Calculated properties

Crystal & System & Theory & Remark & Result \\
\hline
(30-31)[1-210] symmetric tilt grain boundary in hcp Ru & tension along z (GB normal) at 0 K, ε_xx = ε_yy = 0, 60-site bicrystal, min. width 2.7 Å, inter-GB distance 12 Å, ENCUT = 450 eV, ε_zz referred to the pure bicrystal length, σ_zz > 0 for tension & RPBE & a lower structure of the boundary may exist; the cell's two boundaries interact; not fully relaxed & normal stress at 15% strain 17.1 GPa \\
perfect crystal of fcc Cu & mode I loading normal to (513) at 0 K, fixed cross-section, no shear, slip suppressed by the minimum cell size, tension positive & r2SCAN & - & normal stress at 18% strain 20.6 GPa; normal stress at 21% strain 21.6 GPa; normal stress at 24% strain 22.1 GPa; normal stress at 27% strain 22.4 GPa; normal stress at 30% strain 22.4 GPa; normal stress at 30.75% strain 22.3 GPa \\
a perfect crystal of fluorite NiSi2 & pulled normal to (113) at 0 K with the lateral lattice held and no shear, in its smallest cell, which allows no slip, tension positive & r2SCAN & - & normal stress at 0% strain 0.0 GPa; normal stress at 3% strain 6.4 GPa; normal stress at 6% strain 11.7 GPa; normal stress at 9% strain 16.0 GPa; normal stress at 12% strain 19.3 GPa; normal stress at 15% strain 22.0 GPa \\
defect-free CsCl-type RhAl & mode I loading normal to (111) at 0 K, fixed cross-section, no shear, slip suppressed by the minimum cell size, tension positive & RPBE & - & normal stress at 0% strain 0.0 GPa; normal stress at 3% strain 8.4 GPa; normal stress at 6% strain 14.4 GPa; normal stress at 9% strain 18.5 GPa; normal stress at 12% strain 21.4 GPa; normal stress at 15% strain 23.1 GPa \\
Pb substituting for Al at the Σ7 (321)[-111] symmetric tilt grain boundary in fcc Al & GB coverage of one Pb atom per 0.30 nm², uniaxial strain along the GB normal at 0 K with no lateral strain, 52-site bicrystal supercell, shortest dimension 4.9 Å, 14 Å between GBs, zero strain at the solute-free bicrystal length, positive in tension & r2SCAN & not fully relaxed; a rearranged structure's, as it has already given way in part & normal stress at 24% strain 4.4 GPa \\
bcc Mo Σ3(111)[1-10] symmetric tilt grain boundary with interstitial O & GB coverage of one O atom per 0.17 nm², uniaxial strain along the GB normal at 0 K with no lateral strain, 30-site bicrystal supercell, shortest dimension 4.5 Å, 14 Å between GBs, zero strain at the solute-free bicrystal length, positive in tension & PBEsol & not fully relaxed & normal stress at 18% strain 16.3 GPa; normal stress at 21% strain 16.9 GPa \\
Σ5 symmetric tilt grain boundary in fcc Ir with boundary plane (310) and tilt axis [001] & tension along z (GB normal) at 0 K, ε_xx = ε_yy = 0, 44-site bicrystal, min. width 3.9 Å, inter-GB distance 14 Å, ENCUT = 450 eV, ε_zz referred to the pure bicrystal length, σ_zz > 0 for tension & r2SCAN & not fully relaxed & normal stress at 9.75% strain 24.5 GPa; normal stress at 10.5% strain 20.8 GPa; normal stress at 12% strain 22.8 GPa; normal stress at 15% strain 24.1 GPa; normal stress at 18% strain 21.9 GPa \\